First-principles data

TaTiN₂ (I4₁/amd), F at an interstitial site, alternative local-minimum site for F (2 Ti, 1 Ta, 4 N neighbours, host N displaced off lattice), 0.78 Å from the nearest ideal N position by r2SCAN+rVV10 on rescaled r2SCAN geometries (remark: not checked against measurements; the real crystal is probably full of vacancies, unlike this ideal one) -> E − E_min(r2SCAN), E_min at the site with F next to 1 Ti, 2 Ta, 4 N and host N displaced off the lattice sites, without ZPE 0.11 eV
palladium (Fm3̄m), Ar at an interstitial site, non-ground-state site, Ar occupying an Pd site and displacing its Pd, CN 13 (Pd), host Pd off lattice sites, d = 0.06 Å to nearest ideal Pd site by RPBE on rescaled r2SCAN geometries (remark: not checked against measurements; run without spin, though r2SCAN would give the crystal moments; the small cell strains the interstitial, raising its energy) -> E − E_min, E_min being r2SCAN's most stable Ar site (13 Pd neighbours, host Pd off its ideal sites), without zero-point correction 0.08 eV
iridium monosilicide (Pnma), I at an interstitial site, competing low-energy geometry, I_Si plus the kicked-out Si in an off-lattice position, I coordination: 6 Ir + 2 Si, d(I–nearest ideal Si site) = 0.12 Å by r2SCAN (remark: not checked against measurements; the lowest interstitial has a host atom off its site, which may take a high barrier to reach; the small cell strains the interstitial, raising its energy) -> relative energy E_rel with respect to the site most favoured by r2SCAN (I with 6 Ir and 3 Si neighbours, host Si pushed off its lattice site, no zero-point correction) 0.07 eV